{"compound": "cubic rhenium trioxide", "system": "under biaxial strain of +0.5% in the (110) plane", "method": "PW91", "remark": "doubtful", "electronic density of states near the Fermi level (within about 0.2 eV) [states/eV per atom]": 0.224}
{"compound": "calcium pyrotantalate", "space_group": "Fd-3m", "method": "PBEsol", "crystallographic density D_x [g/cm^3]": 6.512, "avg. NN distance r_NN [Å]": 2.050, "a-axis length [Å]": 10.42, "avg. NN distance at the Ca site (2 neighbors) [Å]": 2.255, "experimental value": "a = 10.42 Å (pyrochlore)"}
{"compound": "AlB3N4", "space_group": "P-6m2", "system": "at 6 GPa", "method": "GW (G0W0 from PBEsol)", "computed VBM–CBM gap [eV]": 3.53}
{"compound": "Hg2CrO4", "space_group": "I4/mmm", "method": "PW91", "remark": "doubtful: it includes the strain energy of another functional's geometry", "formation energy per atom [eV atom⁻¹]": -0.81}